First-principles data

* Cl6Cs2GeLi2 in C2/m: r²SCAN + spin-orbit coupling band gap E_g including spin-orbit coupling (r2SCAN) 3.75 eV